Computed values

When an O vacancy near the interface of amorphous SiO2 on β-Ga2O3(010) (5.3 Å into the β-Ga2O3 from interface 1, at a site bonded to 3 Ga) is calculated with HSE (remark: one site in one model), the total spin magnetisation in charge state 0 is 0.00 Bohr magnetons and the nearest Ga–Ga spacing across the vacancy for q = 0 is 2.67 Å.
We ran HSE on a regular Al-O bond near the interface of Al2O3 on 4H-SiC(0001) (1.3 Å into the amorphous Al2O3 from interface 1, the Si face, (0001), of 4H-SiC against Al2O3, total charge 0, reaction: Al-O + H2O → Al-OH + H-O) (remark: one path at one site in one model; an end point may not be fully relaxed; not checked against measurements) and found that its IS energy referenced to the separated reactants, neutral site and gas-phase H2O is -0.17 eV and its formation energy of the final state from the neutral site and gas-phase H2O is 0.90 eV.
We ran harmonic transition-state theory on RPBE//rev-vdW-DF2 on Mo(CO)2(NO)* dissociation into Mo(CO)2* and NO* on Mo(110) (remark: the barrier may be far too high, as the path may not begin at the reactant's lowest pose; no saddle, as the path falls straight to the products) and found that its log10(kf/s⁻¹) at 200 °C is 4.9, its log10(kf/s⁻¹) at 300 °C is 6.2, its log10(kf/s⁻¹) at 400 °C is 7.1 and its base-10 logarithm of the per-site reverse rate constant in s⁻¹ at 300 °C and unit coverages is 6.5.
When an In atom (bonded to 5 O; 3.17 Å from the defect) at interstitial H (charge +1; as a hydroxyl; nearest metals Zn at 2.4 Å, In at 2.8 Å, In at 2.8 Å, In at 2.9 Å and In at 3.2 Å) in amorphous In-Zn mixed oxide with a molar In-to-Zn ratio of 2:1 is calculated with HSE06 on r2SCAN geometries (remark: such values missed their lab check, which had only other elements; a learned potential made the glass; the sign means little, as η is near 1), the ¹¹⁵In quadrupolar coupling constant C_Q is 214 MHz.
We ran optB86b-vdW on a bilayer of BiTeBr (Te-Bi-Br from the bottom) in AbC AbC stacking (site order: bottom to top, uppercase = anion) (remark: not checked against measurements) and found that its electrostatic potential difference (vacuum above minus vacuum below) is -1563.6 mV, its interlayer shear mode of rigid layers is 13.2 cm-1 and its interlayer breathing frequency ωLB in the rigid-layer model is 21.7 cm-1.
When the hexagonal MoSi2(10-11) surface (Si-terminated) containing one Rh-on-Mo point defect at a depth of 4.6 Å is calculated with RPBE on rescaled rev-vdW-DF2 geometries (remark: the same calculation in rev-vdW-DF2 missed its lab check on pure metals), the substitution energy of Rh for Mo relative to bulk Rh and bulk Mo is 0.33 eV.
We ran ωB97X-D3(BJ) on gaseous Pt(HCOO)F5 and found that its dipole moment is 7.30 D.
We ran harmonic transition-state theory on r2SCAN+rVV10//rev-vdW-DF2 on the reaction CH* → C* + H* on Ni-terminated δ-Ni2Si(100) (axes b < a < c) precovered with 13.4 Si per nm² (surface cell area 1.05 nm²) (remark: the same calculation in rev-vdW-DF2 missed its lab check on clean surfaces' barriers; the surface itself rearranges) and found that its base-10 logarithm of the per-site reverse rate constant in s⁻¹ at 300 °C and unit coverages is -0.8.